Relaxed structures from a DFT study of BaZrO3 (Pm-3m); cubic perovskite structure, in tension along [100]

They can include metastable forms, forms that only their symmetry keeps from distorting, and reference structures, such as a clean host or a free molecule. Many lattices were held, and may come from another functional.

The crystal (BaZrO3), relaxed in r2SCAN with its tensile strain held at 1% and its other strains free:
{"group": "P4/mmm", "cell": {"a": 4.197, "c": 4.248}, "sites": [["Ba", "1a", 0, 0, 0], ["O", "1c", 0.5, 0.5, 0], ["O", "2e", 0, 0.5, 0.5], ["Zr", "1d", 0.5, 0.5, 0.5]]}

The crystal (BaZrO3), relaxed in r2SCAN with its tensile strain held at 2.5% and its other strains free:
{"group": "P4/mmm", "cell": {"a": 4.184, "c": 4.311}, "sites": [["Ba", "1a", 0, 0, 0], ["O", "1c", 0.5, 0.5, 0], ["O", "2e", 0, 0.5, 0.5], ["Zr", "1d", 0.5, 0.5, 0.5]]}

The crystal (BaZrO3), relaxed in r2SCAN with its tensile strain held at 5% and its other strains free:
{"group": "P4/mmm", "cell": {"a": 4.165, "c": 4.416}, "sites": [["Ba", "1a", 0, 0, 0], ["O", "1c", 0.5, 0.5, 0], ["O", "2e", 0, 0.5, 0.5], ["Zr", "1d", 0.5, 0.5, 0.5]]}

The crystal (BaZrO3), relaxed in r2SCAN with its tensile strain held at 7.5% and its other strains free:
{"group": "P4/mmm", "cell": {"a": 4.147, "c": 4.521}, "sites": [["Ba", "1a", 0, 0, 0], ["O", "1c", 0.5, 0.5, 0], ["O", "2e", 0, 0.5, 0.5], ["Zr", "1d", 0.5, 0.5, 0.5]]}

The crystal (BaZrO3), relaxed in r2SCAN with its tensile strain held at 10% and its other strains free:
{"group": "P4/mmm", "cell": {"a": 4.131, "c": 4.626}, "sites": [["Ba", "1a", 0, 0, 0], ["O", "1c", 0.5, 0.5, 0], ["O", "2e", 0, 0.5, 0.5], ["Zr", "1d", 0.5, 0.5, 0.5]]}

The crystal (BaZrO3), relaxed in r2SCAN with its tensile strain held at 12.5% and its other strains free:
{"group": "P4/mmm", "cell": {"a": 4.116, "c": 4.731}, "sites": [["Ba", "1a", 0, 0, 0], ["O", "1c", 0.5, 0.5, 0], ["O", "2e", 0, 0.5, 0.5], ["Zr", "1d", 0.5, 0.5, 0.5]]}

The crystal (BaZrO3), relaxed in r2SCAN with its tensile strain held at 15% and its other strains free:
{"group": "P4/mmm", "cell": {"a": 4.103, "c": 4.836}, "sites": [["Ba", "1a", 0, 0, 0], ["O", "1c", 0.5, 0.5, 0], ["O", "2e", 0, 0.5, 0.5], ["Zr", "1d", 0.5, 0.5, 0.5]]}

The crystal (BaZrO3), relaxed in r2SCAN with its tensile strain held at 17.5% and its other strains free:
{"group": "P4/mmm", "cell": {"a": 4.091, "c": 4.941}, "sites": [["Ba", "1a", 0, 0, 0], ["O", "1c", 0.5, 0.5, 0], ["O", "2e", 0, 0.5, 0.5], ["Zr", "1d", 0.5, 0.5, 0.5]]}

The crystal (BaZrO3), relaxed in r2SCAN with its tensile strain held at 20% and its other strains free:
{"group": "P4/mmm", "cell": {"a": 4.08, "c": 5.047}, "sites": [["Ba", "1a", 0, 0, 0], ["O", "1c", 0.5, 0.5, 0], ["O", "2e", 0, 0.5, 0.5], ["Zr", "1d", 0.5, 0.5, 0.5]]}

The crystal (BaZrO3), relaxed in r2SCAN with its tensile strain held at 25% and its other strains free:
{"group": "P4/mmm", "cell": {"a": 4.061, "c": 5.257}, "sites": [["Ba", "1a", 0, 0, 0], ["O", "1c", 0.5, 0.5, 0], ["O", "2e", 0, 0.5, 0.5], ["Zr", "1d", 0.5, 0.5, 0.5]]}

The crystal (BaZrO3), relaxed in r2SCAN with its tensile strain held at 27.5% and its other strains free:
{"group": "P4/mmm", "cell": {"a": 4.052, "c": 5.362}, "sites": [["Ba", "1a", 0, 0, 0], ["O", "1c", 0.5, 0.5, 0], ["O", "2e", 0, 0.5, 0.5], ["Zr", "1d", 0.5, 0.5, 0.5]]}

The crystal (BaZrO3), relaxed in r2SCAN with its tensile strain held at 22.5% and its other strains free:
{"group": "P4/mmm", "cell": {"a": 4.07, "c": 5.152}, "sites": [["Ba", "1a", 0, 0, 0], ["O", "1c", 0.5, 0.5, 0], ["O", "2e", 0, 0.5, 0.5], ["Zr", "1d", 0.5, 0.5, 0.5]]}

The crystal (BaZrO3), relaxed in PBEsol with its tensile strain held at 1% and its other strains free:
{"group": "P4/mmm", "cell": {"a": 4.173, "c": 4.224}, "sites": [["Ba", "1a", 0, 0, 0], ["O", "1c", 0.5, 0.5, 0], ["O", "2e", 0, 0.5, 0.5], ["Zr", "1d", 0.5, 0.5, 0.5]]}

The crystal (BaZrO3), relaxed in PBEsol with its tensile strain held at 2.5% and its other strains free:
{"group": "P4/mmm", "cell": {"a": 4.161, "c": 4.286}, "sites": [["Ba", "1a", 0, 0, 0], ["O", "1c", 0.5, 0.5, 0], ["O", "2e", 0, 0.5, 0.5], ["Zr", "1d", 0.5, 0.5, 0.5]]}

The crystal (BaZrO3), relaxed in PBEsol with its tensile strain held at 5% and its other strains free:
{"group": "P4/mmm", "cell": {"a": 4.143, "c": 4.391}, "sites": [["Ba", "1a", 0, 0, 0], ["O", "1c", 0.5, 0.5, 0], ["O", "2e", 0, 0.5, 0.5], ["Zr", "1d", 0.5, 0.5, 0.5]]}

The crystal (BaZrO3), relaxed in PBEsol with its tensile strain held at 7.5% and its other strains free:
{"group": "P4/mmm", "cell": {"a": 4.126, "c": 4.495}, "sites": [["Ba", "1a", 0, 0, 0], ["O", "1c", 0.5, 0.5, 0], ["O", "2e", 0, 0.5, 0.5], ["Zr", "1d", 0.5, 0.5, 0.5]]}

The crystal (BaZrO3), relaxed in PBEsol with its tensile strain held at 10% and its other strains free:
{"group": "P4/mmm", "cell": {"a": 4.11, "c": 4.6}, "sites": [["Ba", "1a", 0, 0, 0], ["O", "1c", 0.5, 0.5, 0], ["O", "2e", 0, 0.5, 0.5], ["Zr", "1d", 0.5, 0.5, 0.5]]}

The crystal (BaZrO3), relaxed in PBEsol with its tensile strain held at 12.5% and its other strains free:
{"group": "P4/mmm", "cell": {"a": 4.096, "c": 4.704}, "sites": [["Ba", "1a", 0, 0, 0], ["O", "1c", 0.5, 0.5, 0], ["O", "2e", 0, 0.5, 0.5], ["Zr", "1d", 0.5, 0.5, 0.5]]}

The crystal (BaZrO3), relaxed in PBEsol with its tensile strain held at 15% and its other strains free:
{"group": "P4/mmm", "cell": {"a": 4.084, "c": 4.809}, "sites": [["Ba", "1a", 0, 0, 0], ["O", "1c", 0.5, 0.5, 0], ["O", "2e", 0, 0.5, 0.5], ["Zr", "1d", 0.5, 0.5, 0.5]]}

The crystal (BaZrO3), relaxed in PBEsol with its tensile strain held at 17.5% and its other strains free:
{"group": "P4/mmm", "cell": {"a": 4.072, "c": 4.914}, "sites": [["Ba", "1a", 0, 0, 0], ["O", "1c", 0.5, 0.5, 0], ["O", "2e", 0, 0.5, 0.5], ["Zr", "1d", 0.5, 0.5, 0.5]]}

The crystal (BaZrO3), relaxed in PBEsol with its tensile strain held at 20% and its other strains free:
{"group": "P4/mmm", "cell": {"a": 4.062, "c": 5.018}, "sites": [["Ba", "1a", 0, 0, 0], ["O", "1c", 0.5, 0.5, 0], ["O", "2e", 0, 0.5, 0.5], ["Zr", "1d", 0.5, 0.5, 0.5]]}

The crystal (BaZrO3), relaxed in PBEsol with its tensile strain held at 25% and its other strains free:
{"group": "P4/mmm", "cell": {"a": 4.043, "c": 5.227}, "sites": [["Ba", "1a", 0, 0, 0], ["O", "1c", 0.5, 0.5, 0], ["O", "2e", 0, 0.5, 0.5], ["Zr", "1d", 0.5, 0.5, 0.5]]}

The crystal (BaZrO3), relaxed in PBEsol with its tensile strain held at 27.5% and its other strains free:
{"group": "P4/mmm", "cell": {"a": 4.035, "c": 5.332}, "sites": [["Ba", "1a", 0, 0, 0], ["O", "1c", 0.5, 0.5, 0], ["O", "2e", 0, 0.5, 0.5], ["Zr", "1d", 0.5, 0.5, 0.5]]}

The crystal (BaZrO3), relaxed in PBEsol with its tensile strain held at 22.5% and its other strains free:
{"group": "P4/mmm", "cell": {"a": 4.052, "c": 5.123}, "sites": [["Ba", "1a", 0, 0, 0], ["O", "1c", 0.5, 0.5, 0], ["O", "2e", 0, 0.5, 0.5], ["Zr", "1d", 0.5, 0.5, 0.5]]}

The crystal (BaZrO3), relaxed in RPBE with the lattice free:
{"group": "Pm-3m", "cell": {"a": 4.261}, "sites": [["Ba", "1a", 0, 0, 0], ["O", "3c", 0, 0.5, 0.5], ["Zr", "1b", 0.5, 0.5, 0.5]]}

The crystal (BaZrO3), relaxed in RPBE with its tensile strain held at 1% and its other strains free:
{"group": "P4/mmm", "cell": {"a": 4.252, "c": 4.304}, "sites": [["Ba", "1a", 0, 0, 0], ["O", "1c", 0.5, 0.5, 0], ["O", "2e", 0, 0.5, 0.5], ["Zr", "1d", 0.5, 0.5, 0.5]]}

The crystal (BaZrO3), relaxed in RPBE with its tensile strain held at 2.5% and its other strains free:
{"group": "P4/mmm", "cell": {"a": 4.239, "c": 4.368}, "sites": [["Ba", "1a", 0, 0, 0], ["O", "1c", 0.5, 0.5, 0], ["O", "2e", 0, 0.5, 0.5], ["Zr", "1d", 0.5, 0.5, 0.5]]}

The crystal (BaZrO3), relaxed in RPBE with its tensile strain held at 5% and its other strains free:
{"group": "P4/mmm", "cell": {"a": 4.218, "c": 4.474}, "sites": [["Ba", "1a", 0, 0, 0], ["O", "1c", 0.5, 0.5, 0], ["O", "2e", 0, 0.5, 0.5], ["Zr", "1d", 0.5, 0.5, 0.5]]}

The crystal (BaZrO3), relaxed in RPBE with its tensile strain held at 7.5% and its other strains free:
{"group": "P4/mmm", "cell": {"a": 4.2, "c": 4.581}, "sites": [["Ba", "1a", 0, 0, 0], ["O", "1c", 0.5, 0.5, 0], ["O", "2e", 0, 0.5, 0.5], ["Zr", "1d", 0.5, 0.5, 0.5]]}

The crystal (BaZrO3), relaxed in RPBE with its tensile strain held at 10% and its other strains free:
{"group": "P4/mmm", "cell": {"a": 4.183, "c": 4.687}, "sites": [["Ba", "1a", 0, 0, 0], ["O", "1c", 0.5, 0.5, 0], ["O", "2e", 0, 0.5, 0.5], ["Zr", "1d", 0.5, 0.5, 0.5]]}

The crystal (BaZrO3), relaxed in RPBE with its tensile strain held at 12.5% and its other strains free:
{"group": "P4/mmm", "cell": {"a": 4.167, "c": 4.794}, "sites": [["Ba", "1a", 0, 0, 0], ["O", "1c", 0.5, 0.5, 0], ["O", "2e", 0, 0.5, 0.5], ["Zr", "1d", 0.5, 0.5, 0.5]]}

The crystal (BaZrO3), relaxed in RPBE with its tensile strain held at 15% and its other strains free:
{"group": "P4/mmm", "cell": {"a": 4.153, "c": 4.901}, "sites": [["Ba", "1a", 0, 0, 0], ["O", "1c", 0.5, 0.5, 0], ["O", "2e", 0, 0.5, 0.5], ["Zr", "1d", 0.5, 0.5, 0.5]]}

The crystal (BaZrO3), relaxed in RPBE with its tensile strain held at 17.5% and its other strains free:
{"group": "P4/mmm", "cell": {"a": 4.14, "c": 5.007}, "sites": [["Ba", "1a", 0, 0, 0], ["O", "1c", 0.5, 0.5, 0], ["O", "2e", 0, 0.5, 0.5], ["Zr", "1d", 0.5, 0.5, 0.5]]}

The crystal (BaZrO3), relaxed in RPBE with its tensile strain held at 22.5% and its other strains free:
{"group": "P4/mmm", "cell": {"a": 4.118, "c": 5.22}, "sites": [["Ba", "1a", 0, 0, 0], ["O", "1c", 0.5, 0.5, 0], ["O", "2e", 0, 0.5, 0.5], ["Zr", "1d", 0.5, 0.5, 0.5]]}

The crystal (BaZrO3), relaxed in RPBE with its tensile strain held at 25% and its other strains free:
{"group": "P4/mmm", "cell": {"a": 4.108, "c": 5.327}, "sites": [["Ba", "1a", 0, 0, 0], ["O", "1c", 0.5, 0.5, 0], ["O", "2e", 0, 0.5, 0.5], ["Zr", "1d", 0.5, 0.5, 0.5]]}

The crystal (BaZrO3), relaxed in RPBE with its tensile strain held at 27.5% and its other strains free:
{"group": "P4/mmm", "cell": {"a": 4.099, "c": 5.433}, "sites": [["Ba", "1a", 0, 0, 0], ["O", "1c", 0.5, 0.5, 0], ["O", "2e", 0, 0.5, 0.5], ["Zr", "1d", 0.5, 0.5, 0.5]]}

The crystal (BaZrO3), relaxed in RPBE with its tensile strain held at 20% and its other strains free:
{"group": "P4/mmm", "cell": {"a": 4.128, "c": 5.114}, "sites": [["Ba", "1a", 0, 0, 0], ["O", "1c", 0.5, 0.5, 0], ["O", "2e", 0, 0.5, 0.5], ["Zr", "1d", 0.5, 0.5, 0.5]]}
